GGA-PBE run on ScInSi2O7 [C2] finished: harmonic mean of the directional hole effective masses = 2.351 m₀
GLLB-SC run on MgGeO2 [P4mm, tetragonal], at p = 6 GPa finished: harmonic mean of the directional hole effective masses = 0.871 m₀
GGA-PBEsol run on LaSO [Cmce] (remark: doubtful) finished: harmonic mean of the directional hole effective masses = 0.882 m₀
GGA-PBEsol run on lithium tin oxide (Li2Sn2O5) [Ccc2, orthorhombic], +1.5% axial strain in the [010] direction (remark: doubtful) finished: harmonic mean of the directional hole effective masses = 3.334 m₀
GFN1-xTB (tight binding) run on HfTi3O8 [Cmmm], +4.5% biaxial strain in the (010) plane finished: harmonic mean of the directional hole effective masses = 0.843 m₀, strain-induced change in total energy = 38.13 meV/atom, direction-averaged in-plane stress σip (positive for tension) = 12.47 GPa
GGA-PBEsol run on Tl3GeF7 [P4/mbm], -0.8% biaxial strain in the (001) plane finished: harmonic mean of the directional hole effective masses = 1.117 m₀, strain-induced change in total energy = 0.457 meV/atom, direction-averaged in-plane stress σip (positive for tension) = -0.300 GPa
PBE+D3 run on LiHZnP2O7 [P-1, triclinic] (remark: doubtful) finished: harmonic mean of the directional hole effective masses = 5.360 m₀
MS2 run on GeSSe [P3m1, trigonal] (remark: doubtful: the gap is so narrow that the bands may be inverted) finished: harmonic mean of the directional hole effective masses = 0.526 m₀
AM05 run on ordered Sn0.5Si0.5O2 [P63mc, hexagonal] (remark: doubtful) finished: harmonic mean of the directional hole effective masses = 2.344 m₀
revPBE+D3(BJ) run on ordered Si2.5Ge0.5N4 [Cc, monoclinic], -2.4% strain along [100], no Poisson relaxation (remark: doubtful) finished: harmonic mean of the directional hole effective masses = 1.477 m₀
PBE+D3 run on Ge2SiN4 [R3m], +1.5% biaxial strain in the (0001) plane finished: harmonic mean of the directional hole effective masses = 0.713 m₀
rev-vdW-DF2 run on WMoSe2Te2 [P-6m2, hexagonal], +0.5% (0001) biaxial strain (remark: doubtful) finished: harmonic mean of the directional hole effective masses = 1.094 m₀
r²SCAN run on ordered Zr0.75Hf0.25O2 [P4/mmm, tetragonal], at p = 3 GPa finished: harmonic mean of the directional hole effective masses = 0.718 m₀
r2SCAN+D3(BJ) run on RbBSe3 [P21/c], +1.6% biaxial strain in the (100) plane, other dimensions held finished: harmonic mean of the directional hole effective masses = 1.354 m₀
GGA-PBEsol run on Si2GeO6 [C222, orthorhombic], +1% (100) biaxial strain (remark: doubtful) finished: harmonic mean of the directional hole effective masses = 2.768 m₀
optB86b-vdW run on lanthanum yttrium aluminum oxide (LaYAl2O6) [I-42m, tetragonal] (remark: doubtful) finished: harmonic mean of the directional hole effective masses = 1.101 m₀